Calculated properties

BaMn3(CO3)4 in R32; HSE06; calculated E<sub>g</sub>^dir: 5.35 eV
monoclinic La<sub>6</sub>SiAs<sub>2</sub>S<sub>3</sub> in C2/m, monoclinic; r2SCAN+rVV10; 44 component of the elastic stiffness tensor in Voigt notation: 73.8 GPa; 55 component of the elastic stiffness tensor in Voigt notation: 35.4 GPa; 66 component of the elastic stiffness tensor in Voigt notation: 33.0 GPa; 15 component of the elastic stiffness tensor in Voigt notation: 20.3 GPa; 25 component of the elastic stiffness tensor in Voigt notation: -9.3 GPa; 35 component of the elastic stiffness tensor in Voigt notation: -6.1 GPa
tetragonal BaAgInBi<sub>2</sub> in I-4m2, tetragonal; r2SCAN+rVV10; calculated band-gap energy: 0.00 eV
trigonal Ba<sub>3</sub>ScTi<sub>2</sub>O<sub>9</sub> in P-3m1, trigonal; HSE06; calculated band-gap energy: 0.00 eV
tetragonal Hf<sub>2</sub>NbSn in P4/mmm, tetragonal; r2SCAN; mean Bader effective charge Q<sub>B</sub> of Hf: 0.83 e; mean Bader effective charge Q<sub>B</sub> of Nb: -0.33 e; mean Bader effective charge Q<sub>B</sub> of Sn: -1.34 e
Li2B3O4F3 in P212121; r2SCAN; effective mass of holes in the b direction: 20 m0; effective hole mass parallel to a: 23 m0
tetragonal CaNiGa in P4/nmm, tetragonal; r2SCAN; volume per atom: 19.8 A^3/atom
Rb2K2ZnAs2 in R-3m; r2SCAN+rVV10; mean Bader atomic volume of rubidium: 33.0 Å³; mean Bader atomic volume of potassium: 26.4 Å³; mean Bader atomic volume of zinc: 27.0 Å³; mean Bader atomic volume of arsenic: 55.0 Å³